First-principles data

At the DFT-LDA level, B-doped wurtzite Ga₀.₇₅Sc₀.₂₅N with B on 8.33% of cation sites (fully relaxed, one Ga₃₂Sc₁₂B₄N₄₈ SQS, lowest unconstrained polarization switching pathway found for 48 f.u.) (remark: not checked against measurements) shows a switching barrier of 67.7 meV per formula unit.
According to DFT-LDA, a 5-layer stack of WS2 in AbA BcB CbC AcA CaC stacking (sites lettered from the bottom, anions in capitals) (remark: not checked against measurements) has a lattice constant (fixed at the lone layer's) of 3.131 Å, an electrostatic potential step (vacuum above minus below) of -0.9 mV and an out-of-plane 2D polarization (positive upward) of -0.008 pC/m.
According to LAK on r2SCAN geometries, an O atom (bonded to 2 Ga and 1 Zn; 2.91 Å from the defect) at an O vacancy holding one H (charge -1; as H on metal; the missing O was bonded to 2 In and 2 Zn; nearest metals In at 1.7 Å, Zn at 1.8 Å, In at 2.1 Å, Zn at 2.3 Å and Ga at 3.4 Å) in amorphous InGaZnO4 of low density (5.24 g/cm³) (remark: such values missed their lab check; a learned potential made the glass; it may ionize in a larger cell; metals trap two of the electrons, and in HSE06 such forms are almost never as stable as charge +1; the sign means little, as η is near 1) has a quadrupole coupling C_Q of ¹⁷O of 4.45 MHz.
At the B3LYP-D4/C-PCM with no outer waters level, aqueous [Zn(C8H4O4)(H2O)5] (octahedral, singlet, ligand bound by 1 carboxyl O; ligand, in any protonation state: phthalate) shows a bond length from Zn to the ligand's carboxyl O of 2.039 Å, a shortest bond length from Zn to water of 2.122 Å and a longest bond length from Zn to water of 2.164 Å.
At the r2SCAN molecular dynamics level, the recoil ejection of O from the surface of (110)-oriented tungsten with 4.7 × 10¹⁴ oxygen atoms/cm² added to its bare surface (single trajectory, O bonded to 3 W atoms of the slab and 0.01 Å lower than the highest atom, given 7.779 eV of kinetic energy along the outward normal, 0.85 nm² supercell, T = 0 K) shows a kinetic energy of the O along the normal (at 5.76 fs) of 6.12 eV, a kinetic energy of the O along the normal (at 12.83 fs) of 3.31 eV, a kinetic energy of the O along the normal (at 22.98 fs) of 1.55 eV, a kinetic energy of the O along the normal (at 34.59 fs) of 0.92 eV and a kinetic energy of the O along the normal (at 52.06 fs) of 0.57 eV.
At the r2SCAN+rVV10 level, the reaction O-H* + (O)2MoCl3* → (O)3MoCl2* + HCl (later ligand exchange; following O-H* + MoCl5 → O-MoCl4* + HCl and then O-H* + O-MoCl4* → (O)2MoCl3* + HCl; the grafted Mo is bonded to two O of the surface) on amorphous SiO2 with 4.1 OH per nm² (1.45 nm² cell) (remark: not checked against measurements; one patch of a glass that a learned potential made) shows a reaction energy (to the separated products) of 1.07 eV, a reaction energy (to the adsorbed products, before desorption) of 0.78 eV and a desorption energy of the gaseous product of 0.28 eV.
According to harmonic transition-state theory on RPBE//rev-vdW-DF2, the reaction Mo(CH2CHCH2)Cp(CO)2* → Mo(CH2CHCH2)Cp(CO)* + CO* on Mo(110) precovered with 11.4 H per nm² (1.75 nm² cell) (remark: an adsorbed state may be short-lived; no saddle, as the path falls straight to the products; may be too fast, as any rise to the separated fragments isn't counted) has a log10 of the forward rate constant in s⁻¹ (200 °C) of 13.0, a log10 of the forward rate constant in s⁻¹ (300 °C) of 13.1 and a log10 of the forward rate constant in s⁻¹ (400 °C) of 13.1.
At the r2SCAN+rVV10 level, the etch step (*Si)SiF3 → *SiF + SiF2(g) (SiF2 leaving; once the site has reacted with 2 F2; Ge in place of one of the site's Si neighbours) on Si(100)-(2×1) surface with every surface dimer terminated by one F per atom (surface unit cell of 1.18 nm²) (remark: this method missed its lab check on desorption) shows a reaction energy (to the separated products) of 2.70 eV and a desorption energy of the gaseous product of 0.44 eV.
At the RPBE//rev-vdW-DF2 level, Al(CH₃)₂ClI adsorbed on the Al-terminated θ-CuAl₂(001) surface (remark: the same calculation in rev-vdW-DF2 missed its lab check) shows a formation energy (against Al(s), CH4(g), HCl(g), HI(g) and H2(g)) of -1.65 eV.
At the r2SCAN+rVV10 level, a single Co adatom supported on a MoTe₂ monolayer sheet shows a distance to the nearest Te atom (at the easiest hop's saddle) of 2.58 Å, a height above the clean surface's outermost atom (at the easiest hop's saddle) of 1.86 Å, a Bader charge (at the easiest hop's saddle) of 0.21 e and a magnitude of its Hirshfeld spin moment (at the easiest hop's saddle) of 2.36 μB.
At the r²SCAN level, La-doped layered hexagonal AlN (8.33% of cation sites, layers held flat) (epitaxially strained to the (0001) plane of the wurtzite phase at -1% biaxial strain, single Al₄₄La₄N₄₈ SQS) (remark: not checked against measurements) shows an energy relative to the wurtzite film of 498.0 meV per formula unit.
At the r2SCAN+rVV10 level, La-doped polar orthorhombic Hf₀.₇₅Zr₀.₂₅O₂ (Pca2₁) with La on 6.25% of cation sites and charge-compensating vacancies on 1.56% of O sites (fully relaxed Hf₂₃Zr₇La₂O₆₃ supercell, one special quasi-random structure) shows a mean Born effective charge of La of 4.30 e, a mean Born effective charge of Hf of 5.20 e, a mean Born effective charge of Zr of 5.28 e and a mean Born effective charge of O of -2.62 e.
At the r²SCAN level, the coherent twin boundary on (111) in CdTe (F-43m) (a rotation twin, with 10×10²⁰ free holes per cm³) shows an expansion normal to the fault of 0.014 Å.
At the RPBE//rev-vdW-DF2 level, the reaction CH3CH2CH2* → CH3CH2CH* + H* on Si-terminated C54-TiSi2(111) shows an activation barrier from the adsorbed reactant of 0.95 eV.
At the B2GP-PLYP-D3(BJ)//ωB97X-D3(BJ) level, the EI fragmentation pathway TeF + e⁻ → Te⁺ + F + 2e⁻ (gas phase) (remark: not checked against measurements) shows a thermochemical threshold energy at 0 K of 12.32 eV.
At the ωB97X-D3(BJ) level, gaseous GaHBr⁺ (singlet, cation of: bromohydridogallium) shows a zero-point energy of 0.217 eV.